Formula	Symmetry	Case	Theory	Result
orthorhombic Ca2IrCu	Amm2	-	r2SCAN meta-GGA	nearest-neighbour Ir–Cu distance 2.42 Å; nearest-neighbour Ca–Cu distance 2.92 Å; nearest-neighbour Ca–Ir distance 2.93 Å
Ti4Nb3Al	P4/mmm	-	r2SCAN meta-GGA	main component V_zz of the EFG tensor at Ti -0.88 ×10²¹ V/m²; η_Q(Ti) 0.11; magnitude of C_Q(Ti) 5.24 MHz; position of the highest-frequency peak in the titanium NQR spectrum 1.12 MHz; main component V_zz of the EFG tensor at Al 0.02 ×10²¹ V/m²
triclinic C8H12ClCu	P-1	-	r2SCAN+rVV10	average Bader volume per Cu atom 14.4 Å^3; average Bader volume per C atom 9.2 Å^3; average Bader volume per H atom 6.7 Å^3; average Bader volume per Cl atom 30.6 Å^3
monoclinic TaWAl2	Pm	-	r2SCAN meta-GGA	electronic density of states at the Fermi level N(E_F) 0.36 per eV per atom
trigonal AcCrPuO6	P-31c	-	r2SCAN meta-GGA	Cr-site μ_spin magnitude (incl. SOC) 2.22 μ_B; Pu-site μ_spin magnitude (incl. SOC) 2.17 μ_B; total spin moment (SOC included) 4.84 μB per formula unit
monoclinic Cs2SnBr4Cl2	C2/m	119Sn Mössbauer parameters	r2SCAN+rVV10	Sn isomer shift δ (vs. CaSnO3 or SnO2) 0.91 mm/s; ΔE_Q(Sn) -0.04 mm/s; main component V_zz of the EFG tensor at Sn 0.43 ×10²¹ V/m²; η_Q(Sn) 0.79
hexagonal Sc3IrGa3Sn2	P-62m	-	r2SCAN meta-GGA	ε_2^inter(3 eV) 21; ε_2^inter(5 eV) 9.7
hexagonal SmOs2	P63/mmc	-	r2SCAN meta-GGA	bare conduction-electron plasma energy E_p 4.01 eV; lowest plasmon frequency 15.22 eV; −Re(ε)/Im(ε) at a wavelength of 633 nm 0.14; solar absorptance of an opaque sample 37 %; T_lum (film thickness 10 nm) 15 %; hyperbolic bandwidth 0.00 eV
trigonal KCaScBr6	P-31c	-	r2SCAN+rVV10	magnitude of C_Q(Ca) 0.496 MHz; position of the highest-frequency peak in the calcium NQR spectrum 0.106 MHz; main component V_zz of the EFG tensor at Sc -0.30 ×10²¹ V/m²; η_Q(Sc) 0.00; magnitude of C_Q(Sc) 1.62 MHz; position of the highest-frequency peak in the scandium NQR spectrum 0.347 MHz
tetragonal HfTa2N	P4/nmm	-	r2SCAN meta-GGA	elastic constant C11 287 GPa; elastic constant C12 190 GPa; elastic constant C13 180 GPa; elastic constant C33 360 GPa; elastic constant C44 92.7 GPa; elastic constant C66 116 GPa
CrUSe4	P2/m	-	r2SCAN+rVV10	maximum spin moment within an atomic sphere 2.88 μ_B
orthorhombic BaNiC2	Amm2	-	r2SCAN meta-GGA	mean net atomic charge of Ba from Bader analysis 1.34 e; mean net atomic charge of Ni from Bader analysis 0.22 e; mean net atomic charge of C from Bader analysis -0.78 e